r2SCAN+D3(BJ) run on MoS3TeV (P3m1) finished: calculated energy band gap = 0.00 eV
HSE06 hybrid DFT run on CaAuHg3 (I4mm) finished: ΔE_f = -0.34 eV/atom
PET-OMat-S (machine-learned potential) run on Li6AsBi (P-6m2) finished: bulk modulus B = 29 GPa
r2SCAN meta-GGA run on MoRu3Al2 intermetallic (Cmmm) finished: average DOS within approximately ±0.2 eV of the Fermi level = 0.323 states/eV per atom, direction-averaged Drude plasma frequency = 3.703 eV, directionally averaged resistivity–mean free path product = 18.59 10⁻¹⁶ Ω m²
r2SCAN+D3(BJ) run on ordered In0.25Al0.75Sb (P3m1), +3% equibiaxial strain in (11-20), other strain components zero finished: strain energy E_s = 21.24 meV/atom, direction-averaged in-plane stress σ_ip (positive for tension) = 3.498 GPa
DD-r2SCANH run on HfS3Se3Sn2 (P3m1) finished: calculated E_g (direct) = 2.211 eV
PET-OMAD-S (machine-learned potential) run on WTi2Ru5 intermetallic (Fmm2) finished: ΔE_f = -0.22 eV/atom
DFT (PBEsol) run on cesium lithium tin oxide Cs2Li2SnO4 (C2/m), fixed Rb2Li2SnO4 cell finished: lowest optical phonon frequency at Γ (imaginary shown as negative) = 68.86 cm-1, orientationally averaged electronic relative permittivity ε_r,∞ = 4.226, n_∞ (orientational average) = 2.056